Calculated properties

Within r2SCAN+rVV10, the band of the bend of CH bonded to two C and Ru (the 5th highest in wavenumber of 6 such; 7 modes per cell) at the reacting site after the step RuCp2 → C10H9Ru* + H* (RuCp2 dissociates at a C-H bond of a ring) on adsorbate-free Ru(0001) (in-plane cell area of 1.0 nm²) (remark: such values missed their lab check in r2SCAN+rVV10; the product may have lower forms) is found to have a harmonic wavenumber of the lowest mode in the band of 819 cm⁻¹ and a highest harmonic frequency in the band of 908 cm⁻¹.
Within r2SCAN+rVV10, the band of the rock of CH3 bonded to Si (the 2nd highest in wavenumber of 3 such; 3 modes per cell) at the reacting site after the step SiMe3(NMe2) → SiMe3* + NMe2* on adsorbate-free β-Si₃N₄(0001) surface (in-plane cell area of 1.5 nm²) (remark: such values missed their lab check in r2SCAN+rVV10; the product may have lower forms) is found to have a harmonic wavenumber of the lowest mode in the band of 791 cm⁻¹ and a highest harmonic frequency in the band of 833 cm⁻¹.
Within r2SCAN+rVV10, the band of the antisymmetric C-H stretch of CH3 bonded to C (4 modes per cell) at the reacting site before the step O-H* + (O)2Hf(NEtMe)2* → (O)3Hf(NEtMe)* + HNEtMe (earlier: Hf(NEtMe)4 binds at O-H and loses NEtMe as HNEtMe, then the grafted group loses NEtMe as HNEtMe to another O-H) on amorphous SiO2 with 4.1 OH per nm² (1.5 nm² cell) (remark: such values missed their lab check in r2SCAN+rVV10; one small patch, and a learned potential made the glass) is found to have a harmonic wavenumber of the lowest mode in the band of 3073 cm⁻¹, a highest harmonic frequency in the band of 3117 cm⁻¹, a harmonic vibrational wavenumber for light polarised along the surface normal of 3108 cm⁻¹ and a ν̃_harm for in-plane polarised light of 3099 cm⁻¹.
Within r2SCAN+rVV10, the band of the umbrella of CH3 bonded to N (mixed with the antisymmetric deformation of CH3 bonded to Si; 2 modes per cell) at the reacting site before the step O-H* + O-SiMe2(NMe2)* → (O)2SiMe2* + HNMe2 (earlier: SiMe2(NMe2)2 binds at O-H and loses NMe2 as HNMe2) on amorphous InGaZnO4 with 6.9 OH per nm² (1.2 nm² cell) (remark: such values missed their lab check in r2SCAN+rVV10; one small patch, and a learned potential made the glass) is found to have a harmonic wavenumber of the lowest mode in the band of 1423 cm⁻¹ and a highest harmonic frequency in the band of 1450 cm⁻¹.
The band of the bend of CH bonded to two C and Rh (mixed with the C-C stretch of CH bonded to two C and Rh; the 3rd highest in wavenumber of 6 such; 2 modes per cell) at the reacting site before the step C5H5* + H* → CpH (earlier: CpH dissociates at a bond to H) on bare Rh(111) (1.0 nm² cell) was studied in r2SCAN+rVV10 (remark: such values missed their lab check in r2SCAN+rVV10), where its harmonic wavenumber of the lowest mode in the band equals 1044 cm⁻¹ and its highest harmonic frequency in the band equals 1056 cm⁻¹.
The band of the antisymmetric deformation of CH3 bonded to N (4 modes per cell) at the reacting site after the step SiMe3(NMe2) → SiMe3* + NMe2* on bare Al(111) (1.1 nm² cell) was studied in r2SCAN+rVV10 (remark: such values missed their lab check in r2SCAN+rVV10; the product may have lower forms), where its harmonic wavenumber of the lowest mode in the band equals 1448 cm⁻¹ and its highest harmonic frequency in the band equals 1496 cm⁻¹.
The band of the bend of OH bonded to three La (the 3rd highest in wavenumber of 3 such; 2 modes per cell) at the reacting site before the step O-HfCl3* + H2O → O-HfCl2(OH)* + HCl (earlier: HfCl4 binds at O-H and loses Cl as HCl) on hydroxylated hexagonal La₂O₃(0001) at a coverage of 10.0 OH per nm² (in-plane cell area of 1.2 nm²) was studied in r2SCAN+rVV10 (remark: such values missed their lab check in r2SCAN+rVV10; one of several forms of this termination; less sure, as it couples to atoms that were held), where its harmonic wavenumber of the lowest mode in the band equals 575 cm⁻¹ and its highest harmonic frequency in the band equals 579 cm⁻¹.
The band of the bend of IrH bonded to 9 Ir (2 modes per cell) at the reacting site before the step Cl* + H* → HCl (earlier: HCl dissociates at a bond to H) on adsorbate-free Ir(111) (in-plane cell area of 1.0 nm²) was studied in r2SCAN+rVV10 (remark: such values missed their lab check in r2SCAN+rVV10), where its harmonic wavenumber of the lowest mode in the band equals 424 cm⁻¹ and its highest harmonic frequency in the band equals 457 cm⁻¹.
The band of the rock of GeH3 bonded to Si (mixed with the motion of the slab's own bonds; 2 modes per cell) at the reacting site after the step Ge2H6(g) → GeH3* + GeH3* (at two bonded surface atoms (bare Si and bare Ge)) on H-terminated Si(110) (apart from the reaction site) (in-plane cell area of 1.3 nm²) was studied in r2SCAN+rVV10 (remark: the product may have lower forms), where its harmonic wavenumber of the lowest mode in the band equals 481 cm⁻¹ and its highest harmonic frequency in the band equals 489 cm⁻¹.
Within r2SCAN+rVV10, the band of the antisymmetric deformation of CH3 bonded to N (the higher in wavenumber of 2 such; 2 modes per cell) at the reacting site after the step SiMe3(NMe2) → SiMe3* + NMe2* on clean GaN(101̄0) (in-plane cell area of 1.0 nm²) (remark: the product may have lower forms) is found to have a harmonic wavenumber of the lowest mode in the band of 1486 cm⁻¹ and a highest harmonic frequency in the band of 1501 cm⁻¹.
The band of the C-H stretch of CH3 bonded to N (mixed with the antisymmetric C-H stretch of CH3 bonded to N; the 2nd highest in wavenumber of 3 such; 5 modes per cell) at the reacting site after the step O-H* + Hf(NMe2)4 → O-Hf(NMe2)3* + HNMe2 on MgO(111) bearing 13.1 bridging OH per nm² (in-plane cell area of 0.9 nm²) was studied in r2SCAN+rVV10 (remark: such values missed their lab check in r2SCAN+rVV10; the product may have lower forms), where its harmonic wavenumber of the lowest mode in the band equals 2924 cm⁻¹ and its highest harmonic frequency in the band equals 2941 cm⁻¹.
Within r2SCAN+rVV10, the band of the antisymmetric deformation of CH3 bonded to N (2 modes per cell) at the reacting site after the step NMe2* → MeN=CH2* + H* (earlier: NMe2 is adsorbed alone) on adsorbate-free Mo(110) (in-plane cell area of 1.1 nm²) (remark: such values missed their lab check in r2SCAN+rVV10; the product may have lower forms) is found to have a harmonic wavenumber of the lowest mode in the band of 1457 cm⁻¹ and a highest harmonic frequency in the band of 1472 cm⁻¹.